First-principles data

compound & space group & case & theory & remark & result \\
\hline
tetragonal Ba₇SrTi₈O₂₄ & I4mm, no. 107 & (100) surface, terminated by a half-occupied layer of Ti₈O₁₆, with Ba₇SrO₈ beneath, from the bulk band edges & r²SCAN & - & ionization potential 5.5 eV \\
monoclinic Ga₂O₃ & - & Ti substitutional on Ga paired with a Be substitutional on Ga & HSE & the host may rearrange around Be_Ga–Ti_Ga(+2) & transition level above valence band (+2/+1) 0.29 eV; transition level below conduction band (+2/+1) 3.89 eV \\